Crystal & Case & Method & Remark & Result \\
\hline
aqueous cleavage of the Si-Si bond of Si(OH)2-Si on an edge of a ten-atom cage cut from silicon and capped with H, as on a (100) face (a cluster model of silicon) by acid hydrolysis with H3O⁺ & direct reaction in 1 M etchant without forming an adduct, 3 extra explicit solvent waters & r2SCAN-D4/SMD//B3LYP-D4 & this method missed its lab check; probably too high, as the hydronium must stay beside the bond & G(reactant complex) − G(separated reactants) at 25 °C 27.3 kJ/mol; Gibbs energy change ΔG at 25 °C on going from the separate reactants to the first transition state (in which Si–O forms, Si–Si breaks and H is transferred) 115.9 kJ/mol; Gibbs free energy change from the separated reactants to the bond-cleaved intermediate bearing a new group on the central atom at 25 °C 106.4 kJ/mol; ΔG(separated reactants → product complex) at 25 °C -43.3 kJ/mol \\
Si-O bond breaking by OH⁻(aq) in SiO₂ modeled as a Si(OSiH₃)F₂-OSiH₃ cluster & microsolvated with 1 extra H2O, 1 mol·L⁻¹ etchant, associative (via adduct) & r2SCAN-D4/SMD//B3LYP-D4 & this method missed its lab check; with so few waters the separated reactants lie too high, so the etchant seems too reactive & G(reactant complex) − G(separated reactants) at 25 °C 18.7 kJ/mol; Gibbs free energy of the intermediate (adduct) relative to the separated reactants at 25 °C -82.7 kJ/mol; Gibbs energy of the Si–O cleavage/H-transfer transition state TS2 at 25 °C relative to the reactants at infinite separation -23.4 kJ/mol; ΔG(separated reactants → product complex) at 25 °C -74.7 kJ/mol \\
Si-N bond breaking in silicon oxynitride (modeled by the cluster Si(OSiH₃)(NH₂)₂-NHSiH₃) by H2O with assistance from NH₃ in aqueous solution & 3 additional explicit water molecules, 1 M etchant, associative mechanism & LC-ωPBE-D3(BJ)/SMD//B3LYP-D4 & this method missed its lab check & G(reactant complex) − G(separated reactants) at 25 °C 24.1 kJ/mol; free energy of the Si–O bond-forming transition state TS1 relative to the isolated reactants at 25 °C 49.6 kJ/mol; G_rel of the 1st intermediate (adduct, T = 25 °C, referenced to separated reactants) 44.2 kJ/mol; free energy of intermediate 2 (an adduct) with respect to the isolated reactants at 25 °C 42.4 kJ/mol; G(INT3, adduct) − G(separated reactants) at 25 °C -8.3 kJ/mol; ΔG(TS4) vs. separated reactants (H transfer, 25 °C) 41.1 kJ/mol \\
wet-chemical Si-Ge bond oxidation in SiGe (SiH(OH)₂-GeH₃ cluster) by aqueous H₂O₂ containing NH₃ & 3 additional explicit water molecules, 1 M preassociated etchant, stepwise oxidation & ωB97M-V/SMD//B3LYP-D4 & this method missed its lab check & G(reactant complex) − G(separated reactants) at 25 °C 22.4 kJ/mol; Gibbs free energy of the first transition state (Si-O bond formation and H transfer) relative to the separated reactants at 25 °C 42.1 kJ/mol; Gibbs free energy of the intermediate (adduct) relative to the separated reactants at 25 °C 27.4 kJ/mol; Gibbs free energy of TS2 relative to separated reactants (Ge–O formation, Si–Ge cleavage, O–O cleavage and 2 H transfers, 25 °C) 51.9 kJ/mol; ΔG(separated reactants → product complex) at 25 °C -444.9 kJ/mol \\
In-O bond-breaking step in the wet etch of In(OH)₂(H₂O)-OSi(OH)₃ (cluster model of In silicate) by aqueous HF with H₃O⁺ & 3 extra explicit H2O, [preassociated etchant] = 1 M, via initial coordination of the entering group to the metal & ωB97M-V/SMD//B3LYP-D4 & this method missed its lab check; includes the metal's uptake of water; the metal may hold too few waters; forms with a further bridge, which can be much lower, were left out & G(reactant complex) − G(separated reactants) at 25 °C -100.7 kJ/mol; free energy of the In–F bond-forming transition state TS1 relative to the isolated reactants at 25 °C -81.5 kJ/mol; G_rel of the 1st intermediate (intact bond, new metal-bound group other than H2O, T = 25 °C, referenced to separated reactants) -110.6 kJ/mol; Gibbs free energy of TS2 (2 H transfers) relative to the separated reactants at 25 °C -84.4 kJ/mol; relative free energy of the bond-intact second intermediate bearing a new non-aqua ligand on the metal (25 °C, sum of isolated reactants set to zero) -90.1 kJ/mol; Gibbs energy ΔG of the In–O bond-breaking transition state TS3 at 25 °C referenced to infinitely separated reactants -71.8 kJ/mol \\
aqueous cleavage of the Si-O bond of Si(NH2)2(OH)-OSiH3 (a cluster model of silicon oxynitride) by HO2⁻ (keeping its O-O bond) & 3 additional explicit water molecules, 1 M etchant, associative mechanism & LC-ωPBE-D3(BJ)/SMD//B3LYP-D4 & this method missed its lab check & G(reactant complex) − G(separated reactants) at 25 °C 3.5 kJ/mol; Gibbs free energy of the first transition state (Si-O bond formation and H transfer) relative to the separated reactants at 25 °C 47.1 kJ/mol; G_rel of the 1st intermediate (adduct, T = 25 °C, referenced to separated reactants) 12.2 kJ/mol; G(TS2) − G(separated reactants) for H transfer at 25 °C 22.6 kJ/mol; free energy of intermediate 2 (an adduct) with respect to the isolated reactants at 25 °C -4.4 kJ/mol; Gibbs energy of the third activated complex (Si-O bond forming) minus the summed Gibbs energies of the individual reactants at 25 °C 40.0 kJ/mol \\
aqueous-phase hydrolysis of the Ge-Si linkage by H₃O⁺ in the GeH(SiH₃)₂-SiH₃ cluster representing SiGe & direct reaction in 1 M etchant without forming an adduct, 3 extra explicit solvent waters & LC-ωPBE-D3(BJ)/SMD//B3LYP-D4 & this method missed its lab check & G(reactant complex) − G(separated reactants) at 25 °C 34.5 kJ/mol; G(TS) − G(separated reactants) for Ge–O bond making, Ge–Si bond breaking and 2 H transfers at 25 °C 213.6 kJ/mol; ΔG(separated reactants → product complex) at 25 °C 54.9 kJ/mol \\
rupture of the Zr–N bond of Zr(OH)₃-NHZr(OH)₃ (a molecular model of the oxidised surface of zirconium nitride) by the OH⁻ anion in water & 1 M etchant, +3 explicit H2O, hydrolytic cleavage & ωB97M-V/C-PCM//B3LYP-D4 & this method missed its lab check; includes the metal's uptake of water; the metal may hold too few waters; forms with a further bridge, which can be much lower, were left out & G(reactant complex) − G(separated reactants) at 25 °C -257.0 kJ/mol; ΔG(separated reactants → product complex) at 25 °C -279.9 kJ/mol \\
the aqueous oxidation of the Ge-Ge bond of Ge(OGeH3)2(GeH3)-GeH3 (a cluster model of germanium under its native oxide) by HO2⁻ & 3 further explicit waters, etchant at 1 mol/L, multistep oxidation & LC-ωPBE-D3(BJ)/SMD//B3LYP-D4 & this method missed its lab check & G(reactant complex) − G(separated reactants) at 25 °C 21.2 kJ/mol; Gibbs free energy of the intermediate (adduct) relative to the separated reactants at 25 °C 20.8 kJ/mol; relative Gibbs energy of TS2 at 25 °C (forming Ge–O, breaking Ge–Ge and O–O, separated reactants = 0) 100.6 kJ/mol; ΔG(separated reactants → product complex) at 25 °C -364.5 kJ/mol \\
the aqueous cleavage of the Si-Si bond of SiH3-SiH3 (a cluster model of silicon) by OH⁻ & 1 further explicit water, etchant at 1 mol/L, associative path & LC-ωPBE-D3(BJ)/SMD//B3LYP-D4 & this method missed its lab check; with so few waters the separated reactants lie too high, so the etchant seems too reactive & G(reactant complex) − G(separated reactants) at 25 °C 27.5 kJ/mol; free energy of the Si–O bond-forming transition state TS1 relative to the isolated reactants at 25 °C 40.0 kJ/mol; G_rel of the 1st intermediate (adduct, T = 25 °C, referenced to separated reactants) 16.5 kJ/mol; ΔG(TS2, Si–Si cleavage) vs. separated reactants at 25 °C 35.2 kJ/mol; ΔG of the second intermediate vs. separated reactants (bond broken, new group bound to the center, 25 °C) 11.9 kJ/mol; Gibbs free energy change at 25 °C from the isolated reactants to the third transition state (transfer of hydrogen) 12.2 kJ/mol \\
aqueous oxidation of the Si(OH)₂-Si back bond at an edge site of an H-capped Si10 cluster modelling silicon (100), by H₂O₂ with HF & 3 additional explicit water molecules, 1 M preassociated etchant, stepwise oxidation & ωB97M-V/C-PCM//B3LYP-D4 & this method missed its lab check & G(reactant complex) − G(separated reactants) at 25 °C 12.2 kJ/mol; Gibbs free energy of the intermediate (adduct) relative to the separated reactants at 25 °C 73.1 kJ/mol; relative Gibbs energy of TS2 at 25 °C (forming Si–O, breaking Si–Si and O–O, 2 H transfers, separated reactants = 0) 90.5 kJ/mol; ΔG(separated reactants → product complex) at 25 °C -509.5 kJ/mol \\
cleavage of the Si-N bond in Si(NH₂)₃-NH₂ (a Si3N4 model cluster) by aqueous F⁻ & 4 additional explicit water molecules, 1 M etchant, associative mechanism & PBE0-D3(BJ)/SMD//B3LYP-D4 & this method missed its lab check & G(reactant complex) − G(separated reactants) at 25 °C 15.2 kJ/mol; free energy of the Si–F bond-forming transition state TS1 relative to the isolated reactants at 25 °C 55.2 kJ/mol; G_rel of the 1st intermediate (adduct, T = 25 °C, referenced to separated reactants) 37.8 kJ/mol; G(TS2) − G(separated reactants) for H transfer at 25 °C 36.9 kJ/mol; free energy of intermediate 2 (an adduct) with respect to the isolated reactants at 25 °C 23.9 kJ/mol; G(INT3, adduct) − G(separated reactants) at 25 °C 24.6 kJ/mol \\
Si–Si bond cleavage in the silicon cluster model SiH₂F-SiH₃ by HF and H₃O⁺ in aqueous solution & explicit solvation by 3 extra waters, 1 molar etchant in preassociated form, associative channel & ωB97M-V/SMD//B3LYP-D4 & this method missed its lab check & G(reactant complex) − G(separated reactants) at 25 °C 34.1 kJ/mol; Gibbs free energy of the intermediate (adduct) relative to the separated reactants at 25 °C 42.4 kJ/mol; ΔG(separated reactants → TS2) at 25 °C (H transfer with Si–Si bond breaking) 115.5 kJ/mol; ΔG(separated reactants → product complex) at 25 °C -97.2 kJ/mol \\
the aqueous cleavage of the Zn-O bond of Zn(OH)(H2O)2-OZn(OH)(H2O)2 (a cluster model of an oxide of In, Ga, Zn or Sn, such as IGZO or ITO) by HF2⁻ with NH4⁺ & 3 further explicit waters, etchant at 1 mol/L, its parts already together, a path on which the metal first binds the new group & ωB97M-V/C-PCM//B3LYP-D4 & this method missed its lab check; includes the metal's uptake of water; the metal may hold too few waters; forms with a further bridge, which can be much lower, were left out & G(reactant complex) − G(separated reactants) at 25 °C -50.4 kJ/mol; free energy of the Zn–F bond-forming transition state TS1 relative to the isolated reactants at 25 °C -29.5 kJ/mol; relative free energy of TS2 at 25 °C (Zn-O cleavage, separated reactants taken as zero) -22.2 kJ/mol; ΔG(separated reactants → product complex) at 25 °C -45.0 kJ/mol \\
HF attack on a Cd(OH)(H₂O)₂-TeH cluster representing CdTe with Cd–Te bond rupture in aqueous medium & microsolvated by 3 extra waters, 1 mol/L etchant, metal binds the entering ligand first & PBE0-D3(BJ)/SMD//B3LYP-D4 & this method missed its lab check; a structure keeps a stray imaginary mode; includes the metal's uptake of water; the metal may hold too few waters & G(reactant complex) − G(separated reactants) at 25 °C -39.8 kJ/mol; free energy of the Cd–F bond-forming transition state TS1 relative to the isolated reactants at 25 °C -19.6 kJ/mol; G(intermediate) − G(separated reactants) at 25 °C (bond intact, new non-aqua ligand on the metal) -40.0 kJ/mol; ΔG(TS2) relative to separated reactants at 25 °C, Cd–O forms and Cd–Te breaks 35.6 kJ/mol; ΔG(separated reactants → product complex) at 25 °C 19.9 kJ/mol \\
the aqueous cleavage of the Si-O bond of Si(OH)3-OSn(OH)3 (a cluster model of a silicate of Sn) by water (helped by H3PO4) & 3 further explicit waters, etchant at 1 mol/L, associative path & ωB97M-V/C-PCM//B3LYP-D4 & this method missed its lab check; includes the metal's uptake of water; the metal may hold too few waters; forms with a further bridge, which can be much lower, were left out & G(reactant complex) − G(separated reactants) at 25 °C -49.6 kJ/mol; G_rel of the 1st intermediate (adduct, T = 25 °C, referenced to separated reactants) 5.3 kJ/mol \\
H₂O₂/HCl oxidation of the Si-H bond in the SiGe cluster model SiH₂(GeH₃)-H, in water & 3 additional explicit water molecules, 1 M preassociated etchant, single-step oxidation & ωB97M-V/C-PCM//B3LYP-D4 & this method missed its lab check & G(reactant complex) − G(separated reactants) at 25 °C 38.2 kJ/mol; ΔG(separated reactants → product complex) at 25 °C -401.3 kJ/mol \\
F⁻-mediated splitting of Ti(OH)₃-OTi(OH)₃ (TiO₂ model cluster) at its Ti–O bond under aqueous conditions & microsolvated by 6 extra waters, 1 mol/L etchant, metal binds the entering ligand first & ωB97M-V/SMD//B3LYP-D4 & this method missed its lab check; includes the metal's uptake of water; the metal may hold too few waters; forms with a further bridge, which can be much lower, were left out & G(reactant complex) − G(separated reactants) at 25 °C -3.7 kJ/mol; free energy of the Ti–F bond-forming transition state TS1 relative to the isolated reactants at 25 °C 0.8 kJ/mol; G(intermediate) − G(separated reactants) at 25 °C (bond intact, new non-aqua ligand on the metal) -27.3 kJ/mol; relative free energy of TS2 at 25 °C (Ti-O cleavage, separated reactants taken as zero) 8.9 kJ/mol; ΔG(separated reactants → product complex) at 25 °C -3.1 kJ/mol \\
B(NH₂)(OH)–NHB(NH₂)₂ cluster model of boron nitride with its B–N bond cleaved by HF in aqueous solution & 3 additional explicit water molecules, 1 M etchant, associative mechanism & DLPNO-CCSD(T)/CBS//B3LYP-D4 plus ωB97M-V/SMD solvation & this method missed its lab check & G(reactant complex) − G(separated reactants) at 25 °C 14.8 kJ/mol; free energy of the B–F bond-forming transition state TS1 relative to the isolated reactants at 25 °C 41.6 kJ/mol; G_rel of the 1st intermediate (adduct, T = 25 °C, referenced to separated reactants) -14.5 kJ/mol; free energy of intermediate 2 (an adduct) with respect to the isolated reactants at 25 °C 18.2 kJ/mol; G(INT3, adduct) − G(separated reactants) at 25 °C 3.6 kJ/mol; free energy of the B–N bond-breaking transition state TS4 relative to the isolated reactants at 25 °C 26.9 kJ/mol \\
F⁻-mediated splitting of MoO₂(OH)-OMoO₂OH (MoO₃ model cluster) at its Mo–O bond under aqueous conditions & 1 M etchant, no further explicit water, pathway beginning with the metal binding the incoming group & ωB97M-V/SMD//B3LYP-D4 & this method missed its lab check; includes the metal's uptake of water; the metal may hold too few waters; with so few waters the separated reactants lie too high, so the etchant seems too reactive; forms with a further bridge, which can be much lower, were left out & G(reactant complex) − G(separated reactants) at 25 °C -86.4 kJ/mol; Gibbs free energy of the first transition state (Mo-F bond formation and H transfer) relative to the separated reactants at 25 °C -72.9 kJ/mol; G(intermediate) − G(separated reactants) at 25 °C (bond intact, new non-aqua ligand on the metal) -101.7 kJ/mol; ΔG(separated reactants → product complex) at 25 °C -91.3 kJ/mol \\
Si-Ge bond breaking by HF₂⁻(aq) in SiGe modeled as a SiH₂(GeH₃)-GeH₃ cluster & 1 M etchant, no further explicit water, associative path & LC-ωPBE-D3(BJ)/SMD//B3LYP-D4 & this method missed its lab check; with so few waters the separated reactants lie too high, so the etchant seems too reactive & G(reactant complex) − G(separated reactants) at 25 °C 26.8 kJ/mol; free energy of the Si–F bond-forming transition state TS1 relative to the isolated reactants at 25 °C 82.4 kJ/mol; G_rel of the 1st intermediate (adduct, T = 25 °C, referenced to separated reactants) 66.9 kJ/mol; relative free energy of TS2 at 25 °C (Si-Ge cleavage, separated reactants taken as zero) 86.7 kJ/mol; ΔG of the second intermediate vs. separated reactants (bond broken, new group bound to the center, 25 °C) 77.1 kJ/mol; Gibbs free energy change at 25 °C from the isolated reactants to the third transition state (transfer of hydrogen) 73.3 kJ/mol \\
the aqueous cleavage of the Si-O bond of Si(OH)3-OSi(NH2)3 (a cluster model of silicon oxynitride) by F⁻ & 3 further explicit waters, etchant at 1 mol/L, associative path & LC-ωPBE-D3(BJ)/SMD//B3LYP-D4 & this method missed its lab check & G(reactant complex) − G(separated reactants) at 25 °C 17.7 kJ/mol; free energy of the Si–F bond-forming transition state TS1 relative to the isolated reactants at 25 °C 53.1 kJ/mol; Gibbs free energy of the intermediate (adduct) relative to the separated reactants at 25 °C 40.6 kJ/mol; relative free energy of TS2 at 25 °C (Si-O cleavage, separated reactants taken as zero) 67.3 kJ/mol; ΔG(separated reactants → product complex) at 25 °C 39.4 kJ/mol \\
wet-chemical oxidation of the Ge-Si bond of the SiGe model cluster Ge(OH)₃-SiH₃ by AcOOH with HF in water & 3 additional explicit water molecules, 1 M preassociated etchant, stepwise oxidation & ωB97M-V/C-PCM//B3LYP-D4 & this method missed its lab check & G(reactant complex) − G(separated reactants) at 25 °C 21.4 kJ/mol; free energy of the Ge–F bond-forming transition state TS1 relative to the isolated reactants at 25 °C 56.8 kJ/mol; G_rel of the 1st intermediate (adduct, T = 25 °C, referenced to separated reactants) 35.8 kJ/mol; Gibbs energy of the second transition state relative to the separated reactants (Si-F forms and Ge-F breaks, 25 °C) 69.0 kJ/mol; ΔG_INT2 vs. infinitely separated reactants, intact bond, 25 °C 55.7 kJ/mol; Gibbs energy of the third intermediate relative to the separated reactants (with the bond whole, 25 °C) 43.4 kJ/mol \\
the aqueous cleavage of the Si-N bond of Si(NH2)2-NH in the ring Si(NH2)2NH(SiH2NH)3 (a cluster model of silicon nitride) by OH⁻ & 3 further explicit waters, etchant at 1 mol/L, associative path & PBE0-D3(BJ)/SMD//B3LYP-D4 & this method missed its lab check & G(reactant complex) − G(separated reactants) at 25 °C 25.0 kJ/mol; free energy of the Si–O bond-forming transition state TS1 relative to the isolated reactants at 25 °C 64.6 kJ/mol; Gibbs free energy of the intermediate (adduct) relative to the separated reactants at 25 °C 31.3 kJ/mol; Gibbs energy of the Si–N cleavage/H-transfer transition state TS2 at 25 °C relative to the reactants at infinite separation 69.0 kJ/mol; ΔG(separated reactants → product complex) at 25 °C -23.4 kJ/mol \\
aqueous cleavage of the Si-Si bond of Si(OH)-Si at a corner of a ten-atom cage cut from silicon and capped with H, as on a (111) face (a cluster model of silicon) by acid hydrolysis with H3O⁺ & direct reaction in 1 M etchant without forming an adduct, 3 extra explicit solvent waters & ωB97M-V/SMD//B3LYP-D4 & this method missed its lab check; probably too high, as the hydronium must stay beside the bond & G(reactant complex) − G(separated reactants) at 25 °C 29.1 kJ/mol; free energy of activation (ΔG‡) measured from the separate reactants for Si-Si bond rupture accompanied by Si-O bond formation and 3 hydrogen transfers at 25 °C 154.4 kJ/mol; ΔG(separated reactants → product complex) at 25 °C -29.9 kJ/mol \\
the aqueous cleavage of the Sc-N bond of Sc(OH)F(H2O)-NHSc(OH)2(H2O) (a cluster model of ScN) by H3PO4 & 3 further explicit waters, etchant at 1 mol/L, a path on which the metal first binds the new group & PBE0-D3(BJ)/SMD//B3LYP-D4 & this method missed its lab check; includes the metal's uptake of water; the metal may hold too few waters; forms with a further bridge, which can be much lower, were left out & G(reactant complex) − G(separated reactants) at 25 °C -110.7 kJ/mol; free energy of the Sc–O bond-forming transition state TS1 relative to the isolated reactants at 25 °C -92.9 kJ/mol; G(intermediate) − G(separated reactants) at 25 °C (bond intact, new non-aqua ligand on the metal) -137.3 kJ/mol; Gibbs energy of the Sc–N cleavage/H-transfer transition state TS2 at 25 °C relative to the reactants at infinite separation -92.3 kJ/mol; ΔG(separated reactants → product complex) at 25 °C -202.4 kJ/mol \\
wet-chemical Si-Ge bond oxidation in SiGe (SiH₂(OH)-GeH₃ cluster) by aqueous H₂O₂ containing HCl & 3 additional explicit water molecules, 1 M preassociated etchant, stepwise oxidation & LC-ωPBE-D3(BJ)/SMD//B3LYP-D4 & this method missed its lab check & G(reactant complex) − G(separated reactants) at 25 °C 18.6 kJ/mol; first transition-state Gibbs energy referenced to infinitely separated reactants (silicon–oxygen bond formation and 2 hydrogen transfers, 25 °C) 44.5 kJ/mol; Gibbs free energy of the intermediate (adduct) relative to the separated reactants at 25 °C 36.9 kJ/mol; Gibbs free energy of TS2 relative to separated reactants (Ge–O formation, Si–Ge cleavage, O–O cleavage and 2 H transfers, 25 °C) 104.4 kJ/mol; ΔG(separated reactants → product complex) at 25 °C -448.1 kJ/mol \\
aqueous oxidation of the Si-Si bond of SiH(OSiH3)(SiH3)-SiH3 (a cluster model of silicon's native oxide) by H2SO5 & 3 additional explicit water molecules, 1 M preassociated etchant, stepwise oxidation & LC-ωPBE-D3(BJ)/SMD//B3LYP-D4 & this method missed its lab check & G(reactant complex) − G(separated reactants) at 25 °C 26.6 kJ/mol; Gibbs free energy of the first transition state (Si-O bond formation and H transfer) relative to the separated reactants at 25 °C 103.9 kJ/mol; Gibbs free energy of the intermediate (adduct) relative to the separated reactants at 25 °C 90.1 kJ/mol; relative Gibbs energy of TS2 at 25 °C (forming Si-O, breaking Si-Si and O-O, transferring H, separated reactants = 0) 121.6 kJ/mol; ΔG(separated reactants → product complex) at 25 °C -501.2 kJ/mol \\
OH⁻ attack on Si(SiH₃)₃-H (a cluster representing silicon) with Si–H cleavage in water & 1 M etchant, no further explicit water, associative path & LC-ωPBE-D3(BJ)/SMD//B3LYP-D4 & this method missed its lab check; with so few waters the separated reactants lie too high, so the etchant seems too reactive & G(reactant complex) − G(separated reactants) at 25 °C 19.0 kJ/mol; Gibbs free energy of the intermediate (adduct) relative to the separated reactants at 25 °C -2.0 kJ/mol; free energy of the Si–H cleavage/H-transfer transition state TS2 at 25 °C relative to the reactants at infinite separation 36.4 kJ/mol; ΔG(separated reactants → product complex) at 25 °C -62.2 kJ/mol \\
neutral hydrolysis of the Mo–N bond of MoO₂(OH)-NHMoO₂OH (a model cluster for the oxidized molybdenum nitride surface) in water & model with 3 extra explicit waters, bond hydrolysis in pure water & r2SCAN-D4/SMD//B3LYP-D4 & this method missed its lab check; includes the metal's uptake of water; the metal may hold too few waters; forms with a further bridge, which can be much lower, were left out & G(reactant complex) − G(separated reactants) at 25 °C -28.0 kJ/mol; transition-state Gibbs energy with respect to the separated reactants (Mo–N scission, 25 °C) -21.2 kJ/mol; ΔG(separated reactants → product complex) at 25 °C -93.2 kJ/mol \\
Si-Si oxidation by H₂SO₅(aq) at Si(OH)₂-Si (edge of H-passivated Si10 cage, Si(100) cluster model) & 3 additional explicit water molecules, 1 M preassociated etchant, stepwise oxidation & PBE0-D3(BJ)/SMD//B3LYP-D4 & this method missed its lab check & G(reactant complex) − G(separated reactants) at 25 °C 10.7 kJ/mol; Gibbs free energy of the first transition state (Si-O bond formation and H transfer) relative to the separated reactants at 25 °C 71.7 kJ/mol; Gibbs free energy of the intermediate (adduct) relative to the separated reactants at 25 °C 49.1 kJ/mol; relative Gibbs energy of TS2 at 25 °C (forming Si–O, breaking Si–Si and O–O, 2 H transfers, separated reactants = 0) 71.0 kJ/mol; ΔG(separated reactants → product complex) at 25 °C -488.6 kJ/mol \\
the aqueous oxidation of the Ge-Ge bond of GeH(OH)2-GeH3 (a cluster model of germanium) by ClO⁻ & 3 further explicit waters, etchant at 1 mol/L, multistep oxidation & LC-ωPBE-D3(BJ)/SMD//B3LYP-D4 & this method missed its lab check & G(reactant complex) − G(separated reactants) at 25 °C 25.2 kJ/mol; Gibbs free energy of the intermediate (adduct) relative to the separated reactants at 25 °C 44.3 kJ/mol; Gibbs energy of the second transition state relative to the separated reactants (Ge-O forms, Ge-Ge breaks and O-Cl breaks, 25 °C) 117.4 kJ/mol; ΔG(separated reactants → product complex) at 25 °C -339.1 kJ/mol \\